Simulation summary

| Formula | Space group | Case | Theory | Remark | Result |
|---|---|---|---|---|---|
| vigezzite (CaNb$_{2}$O$_{6}$) | - | (101) slab | r²SCAN | - | surface energy per unit area 0.96 J/m² |
| praseodymium bismuth telluride Pr$_{5}$Bi$_{4}$Te | I4/m, tetragonal | - | r²SCAN | 4f levels left out | calculated bandgap energy 0.00 eV |
| intermetallic MnSn$_{2}$ | I4/mcm, tetragonal | - | r²SCAN | - | K$_{0}$ 56 GPa |
| calcium mercury nitride Ca$_{2}$HgN | P6$_{3}$/mmc, hexagonal | - | r²SCAN | - | net magnetization 0.00 μ_B/atom |
| calcium gallium oxide CaGa$_{2}$O$_{4}$ | Pna2$_{1}$, orthorhombic | silicon on the gallium site | a hydrogen-like model (on r²SCAN's band mass) | a hydrogen-like estimate | HSE06 donor charge transition level below the conduction band minimum 0.04 eV; min(E$_{T}$ − E$_{V}$, E$_{C}$ − E$_{T}$) for the deepest defect level in HSE06 0.04 eV |
| intermetallic Pd$_{4}$Au$_{3}$ | Immm, orthorhombic | - | r²SCAN | - | volumetric mass density 15.08 g/cm³; energy above the lowest-energy combination of other phases 12 meV atom⁻¹; E$_{coh}$ 3.89 eV atom⁻¹; DOS at E$_{F}$ 0.93 per eV per atom |
| strontium aluminum arsenide Sr$_{3}$Al$_{2}$As$_{4}$ | C2/c, monoclinic | (001) slab | r²SCAN+rVV10 | - | surface energy per unit area 0.78 J/m² |
| magnesium iron oxide Mg$_{4}$FeO$_{5}$ | C2/m, monoclinic | - | r²SCAN+U | - | V/N 9.5 Å3/atom |